Simulation summary

hafnium tin sulfide HfSn3S8 [R-3m, rhombohedral], -1.5% uniaxial strain along [1-100]
functional: PET-OMat-S+D3(BJ) (machine-learned potential)
ΔE vs. the undeformed cell: 1.044 meV atom⁻¹
axial stress under uniaxial loading (tensile positive): -1.007 GPa